First-principles data

gaseous AlMe(vinyl), name: methyl(vinyl)aluminium; ωB97M-V//ωB97X-D3(BJ); contribution of aluminum 3p atomic orbitals to the molecular orbital holding the excess electron in the relaxed anion: 38 %; contribution of aluminum 3s atomic orbitals to the molecular orbital holding the excess electron in the relaxed anion: 35 %; contribution of carbon 2p atomic orbitals to the molecular orbital holding the excess electron in the relaxed anion: 10 %; contribution of hydrogen 1s atomic orbitals to the molecular orbital holding the excess electron in the relaxed anion: 5 %; contribution of carbon 2s atomic orbitals to the molecular orbital holding the excess electron in the relaxed anion: 4 %; residual weight of the relaxed anion's extra-electron orbital after projecting out the occupied free-atom shells: 8 %